compound; system; theory; remark; result
a-InGaZnO4 model prepared by cooling at 3 K/ps; O atom (bonded to 1 In, 1 Ga and 2 Zn at 1.95 to 2.22 Å), no defects, quench #3; r2SCAN; "such values missed their lab check; a learned potential made the glass"; "¹⁷O quadrupolar coupling constant C_Q 3.35 MHz; asymmetry parameter η of the electric field gradient tensor 0.43"
substrate-free ZrO2 film with a thickness of 4 cation layers, cut parallel to the (111) plane of the polar Pca21 crystal; polar axis along c, clean surfaces; HSE06 on r2SCAN+rVV10 geometries; "not checked against measurements; the k-mesh can miss a band edge"; "bulk-based EA of the positively polarized surface 2.06 eV; electron affinity from the bulk CBM at the negative polar surface 3.24 eV"
isolated neutral Ne–Rh atom pair; lowest electronic state found, unrestricted calculation; scalar-relativistic r2SCAN; -; "expectation value of the total spin-squared operator S² at r = 1.8 Å 1.09; expectation value of the total spin-squared operator S² at r = 2 Å 3.75; expectation value of the total spin-squared operator S² at r = 2.2 Å 3.75; expectation value of the total spin-squared operator S² at r = 2.4 Å 3.75; expectation value of the total spin-squared operator S² at r = 2.6 Å 3.75; expectation value of the total spin-squared operator S² at r = 2.8 Å 3.75"
Si segregated at the Σ5 (310)[001] symmetric tilt grain boundary in bcc W; solute on the W site 2.1 Å away from the interface plane, boundary area of 0.79 nm² per solute atom; r2SCAN; this method missed its lab check; E_seg vs. substitutional solute in bulk W (E_seg < 0: segregation favored) -0.32 eV
an isolated pair of neutral Be and Kr atoms; lowest electronic state found, relative to the separate atoms; scalar-relativistic LDA; not checked against measurements; "E_int at R = 2.4 Å 0.382 eV; E_int at R = 2.6 Å 0.184 eV; E_int at R = 2.8 Å 0.064 eV; E_int at R = 3 Å -0.003 eV; E_int at R = 3.25 Å -0.041 eV; E_int at R = 3.5 Å -0.051 eV"
non-crystalline In-Zn oxide of metal composition In:Zn = 1:1; O atom (neighbours Zn at 1.93 Å (which has 4 O), Zn at 1.96 Å (4 O), Zn at 2.01 Å (4 O), In at 2.22 Å (6 O)), pristine structure from quench run 3, 1 eV line broadening, absolute energy scale set by the measured peak of ZnO; r2SCAN with a full core hole; "such values missed their lab check; a learned potential made the glass"; "onset energy of the oxygen K-edge NEXAFS spectrum at the 0.25 Mb level 532.14 eV; O K-edge XAS centroid (528–548 eV) 538.42 eV; O K-edge XAS peak position (1st of 2 peaks) 534.4 eV; absorption peak position E_peak at the O K edge (peak 2 of 2) 537.4 eV"
Hf0.5Zr0.5O2 in the tetragonal P42/nmc phase with 6.25% silicon substitution on the cation sublattice; polar-phase (111) in-plane lattice, ε_∥ = -3%, this phase in its lowest-energy epitaxial orientation, single quasirandom Hf15Zr15Si2O64 supercell; r2SCAN; "the same calculation in r2SCAN+rVV10 missed its lab check; the monoclinic phase is strongly distorted; the tetragonal cell is distorted, and is tetragonal only on average"; relative energy ΔE (vs. monoclinic film) -32.1 meV per formula unit
one Ni atom filling a single Ta vacancy 4.0 Å beneath the Al-terminated (110) facet of Al3Ta; -; r2SCAN+rVV10 on rescaled rev-vdW-DF2 geometries; the same calculation in rev-vdW-DF2 missed its lab check on pure metals; substitution energy relative to bulk Ta and ferromagnetic bulk Ni 1.18 eV